Computed values

crystal	symmetry	theory	remark	result
KAuCdS$_{2}$	#13	HSE06 hybrid DFT	doubtful: two programs disagree under PBEsol	shortest distance from S to its first shell of neighbours 2.309 Å
AgCu$_{2}$S$_{2}$O$_{10}$	#12	r2SCAN meta-GGA	-	shortest distance from S to its first shell of neighbours 1.455 Å; longest distance from S to its first shell of neighbours 1.496 Å
NbWS$_{2}$Se$_{2}$	#6	r2SCAN+D3(BJ)	-	shortest distance from S to its first shell of neighbours 2.420 Å; longest distance from S to its first shell of neighbours 2.435 Å
C$_{28}$H$_{16}$S$_{2}$	#14	r2SCAN+D3(BJ)	-	shortest distance from S to its first shell of neighbours 1.743 Å; longest distance from S to its first shell of neighbours 1.744 Å